First-principles data

crystal	space group	system	method	mean atomic volume [Å^3/atom]
Eu3CaMg2	P4/mmm, no. 123	-	MACE-MPA-0 (machine-learned potential)	36.0
CdHg4SSeTe3	Cm, no. 8	-	HISS	31.3
Ba2SnPbO6	C2/m, no. 12	under uniaxial strain of +1% in the [100] direction	HSE06	14.8
ZnGdPtGe2	I-4m2, no. 119	-	r2SCAN	18.2